{"formula": "Ca4TaN4", "sg": "P-1", "xc": "r2SCAN", "elastic constant (C11) [GPa]": 175, "elastic constant (C12) [GPa]": 49.0, "elastic constant (C13) [GPa]": 63.4, "elastic constant (C22) [GPa]": 170, "elastic constant (C23) [GPa]": 56.1, "elastic constant (C33) [GPa]": 179}
{"formula": "Rb2BaSnTe4", "sg": "I-42m", "xc": "r2SCAN+rVV10", "electron mass (in the ab plane) [m_e]": 0.46, "electron mass (along c) [m_e]": 0.37}
{"formula": "NaPuO4", "sg": "P21/c", "xc": "HSE06", "calculated band gap [eV]": 3.13}
{"formula": "Ti4PdBi2", "sg": "I4/mcm", "xc": "r2SCAN", "largest spin moment within a sphere [μB]": 0.94, "best other order less best altermagnet [meV per magnetic atom]": -20}
{"formula": "Sr2MnSbSe5", "sg": "Cmc21", "xc": "r2SCAN+rVV10", "sizes of spin moments (with spin-orbit coupling, Mn) [μB]": 3.89, "net spin moment (with spin-orbit coupling) [μB per formula unit]": 4.07}
{"formula": "MgGaAlTeSe3", "sg": "P1", "xc": "r2SCAN+rVV10", "bulk modulus [GPa]": 38}
{"formula": "Tl3BiO3", "sg": "P21/m", "xc": "r2SCAN+rVV10", "electron mass within layers [m_e]": 0.25, "electron density of states mass [m_e]": 0.49, "effective density of conduction states at 300 K [per cm³]": 8.6e+18, "distance to the next conduction band [eV]": 0.00, "hole mass [m_e]": 1.3, "hole mass within layers [m_e]": 1.1}
{"formula": "YIr2AlB", "sg": "Cmcm", "xc": "r2SCAN", "resistivity times mean free path along worst axis [×10⁻¹⁶ Ω m²]": 33.9}
{"formula": "PuGeON", "sg": "Pmmn", "xc": "r2SCAN", "formation energy [eV per atom]": -1.39}
{"formula": "LaNiI", "sg": "P-3m1", "xc": "r2SCAN shifted to the HSE06 gap+SOC", "refractive index at long wavelengths": 4.91, "electronic permittivity": 24.1, "refractive index at 589 nm": 2.45, "birefringence at long wavelengths": 2.307, "birefringence at 589 nm": 1.447, "onset of direct absorption at 1 per μm [eV]": 0.43}
{"formula": "CuC8H16S4I", "sg": "I4", "xc": "r2SCAN+rVV10", "distance to the next valence band [eV]": 0.69}
{"formula": "YAu3", "sg": "Pmmn", "xc": "r2SCAN", "width of hyperbolic range [eV]": 0.00, "mean interband ε2 from 800 to 2500 nm": 45}
{"formula": "HgPdCl6", "sg": "P-31c", "xc": "r2SCAN+rVV10", "electron mass (in the ab plane) [m_e]": 9.9, "electron mass (along c) [m_e]": 3.9}
{"formula": "Ba8W3Re2O24", "sg": "R-3m", "xc": "r2SCAN", "states at the Fermi level [per eV per atom]": 0.29}
{"formula": "Zr2Ru3Bi2", "sg": "R3m", "xc": "r2SCAN shifted to the HSE06 gap", "calculated onset above band gap [eV]": 0.10, "onset of direct absorption at 10 per μm [eV]": 1.37, "direct absorption at 589 nm [per μm]": 45, "efficiency of an ideal solar cell 0.5 μm thick by direct absorption [%]": 19.1}
{"formula": "AgRuCl4", "sg": "P-1", "xc": "r2SCAN+rVV10", "formation energy [eV per atom]": -0.75}